DFT results

Compound; Symmetry; Method; Remark; Result
CuDyOSe; P4/nmm; DFT-HSE06; 4f levels left out; calculated least direct gap 2.40 eV
RhMg2BiO6; R3; DFT-HSE06; -; "calculated least direct gap 1.24 eV; calculated band gap with spin-orbit coupling 1.03 eV; calculated least direct gap with spin-orbit coupling 1.19 eV"